{"compound": "amorphous In-Ga-Zn oxide (In:Ga:Zn = 4:1:1)", "system": "In atom (bonded to 5 O; 3.25 Å from the defect) at interstitial H (charge +1; as a hydroxyl; nearest metals Zn at 2.5 Å, In at 2.6 Å, In at 2.6 Å, In at 3.3 Å and Zn at 3.4 Å)", "method": "HSE06 on r²SCAN geometries", "remark": "such values missed their lab check, which had only other elements; a learned potential made the glass", "C_Q (e²qQ/h) of ¹¹⁵In [MHz]": 165}